First-principles data

MgZrTeO6 [P312, #149], +2% (11-20) biaxial strain by TM → energy relative to the unstrained cell 4.806 meV/atom, mean in-plane stress, positive in tension 3.338 GPa
RbBrF2 [R-3m, #166], under biaxial strain of -2.25% in the (0001) plane, other dimensions fixed by vdW-DF-cx → energy relative to the unstrained cell 4.083 meV/atom, mean in-plane stress, positive in tension -1.187 GPa
CsKRb2Li4Te4 [I4mm, #107], +1.5% (001) biaxial strain by r²SCAN → energy relative to the unstrained cell 1.520 meV/atom, mean in-plane stress, positive in tension 0.489 GPa
Cu4Zr2Se3S3 [Cm, #8], -3% (001) biaxial strain by PBEsol → energy relative to the unstrained cell 11.90 meV/atom, mean in-plane stress, positive in tension -3.458 GPa
In5P4Sb [I-4m2, #119], -3% (001) biaxial strain by PET-OMAD-S (machine-learned potential) → energy relative to the unstrained cell 11.85 meV/atom, mean in-plane stress, positive in tension -2.361 GPa
BeO2 [Pa-3, #205], +2% (001) biaxial strain by AM05 → energy relative to the unstrained cell 5.391 meV/atom, mean in-plane stress, positive in tension 6.838 GPa
Ag2Al2SSe3 [C2, #5], uniaxial [100] strain of +3.6% by LDA → energy relative to the unstrained cell 4.368 meV/atom, uniaxial stress, positive in tension 1.812 GPa
ZnSiN2 [R-3m, #166], uniaxial [11-20] strain of +0.5% by LDA → energy relative to the unstrained cell 0.341 meV/atom, uniaxial stress, positive in tension 2.547 GPa
ZnIn4N4S [R3m, #160], -2% (0001) biaxial strain by PET-OMAD-S (machine-learned potential) → energy relative to the unstrained cell 9.819 meV/atom, mean in-plane stress, positive in tension -4.933 GPa
NiAs-type BaO, uniaxial [1-100] strain of -1.2% by PBEsol+D3(BJ)+SOC → energy relative to the unstrained cell 0.664 meV/atom, uniaxial stress, positive in tension -0.913 GPa
scheelite-type HfSiO4 [I41/a], +1.2% biaxial strain in the (110) plane by PBEsol → energy relative to the unstrained cell 3.696 meV/atom, mean in-plane stress, positive in tension 5.045 GPa
BaSrCa2P2O [I4mm, #107], uniaxial strain ∥ [001]: +1%, transverse dimensions constant by LDA → energy relative to the unstrained cell 0.654 meV/atom, uniaxial stress, positive in tension 0.997 GPa